Computed values

1. Hf-Cr-Al compound HfCrAl6 (space group P4/mmm, tetragonal): HSE06 calculated electronic band gap 0.00 eV
2. ScAlO3 (space group P63/mmc): MACE-MPA-0 (machine-learned potential) wavenumber of the lowest-lying optical phonon at the Brillouin zone centre (negative if imaginary) -95.48 cm-1
3. K-Cu-Bi compound K5CuBi2 (space group R-3m, rhombohedral): HSE06 atomic volume 38.2 Å³ per atom
4. Ti2Ag2CoCuAl2 (space group P-4m2): HSE06 (remark: doubtful) maximum spin magnetic moment on a single atom 1.957 μ_B
5. Rh-Ag-Ni-Al compound RhAgNiAl5 (space group P3m1, trigonal): LDA (remark: doubtful: it includes the strain energy of another functional's geometry) E_f -0.43 eV atom⁻¹
6. Ge2SSe3 (space group Cm, monoclinic): r²SCAN+D3(BJ) electron effective mass m* 0.53 mₑ
7. cobalt iodide CoI3 (space group C2/m, monoclinic): SCAN0 calculated electronic band gap 2.55 eV
8. C5H4P2O3Te2 (space group P-1): LDA atomic volume 13.8 Å³ per atom
9. Li2CdSiTe4 (space group I-42m, tetragonal), -2.25% strain along [001], no Poisson relaxation: r²SCAN elastic strain energy 2.073 meV per atom, applied uniaxial stress (σ > 0 for tension) -0.895 GPa
10. lead scandium niobium oxide Pb2ScNbO6 (space group C2/m, monoclinic): mBJ electron effective mass m* 0.96 mₑ
11. PbCd3Se2S2 (space group P1), P1 order with 50% unlike pairs: SevenNet-l3i5 (machine-learned potential) atomic volume 29.8 Å³ per atom
12. Ca2MgO2I2 (space group C2/m, monoclinic): PBEsol atomic volume 22.2 Å³ per atom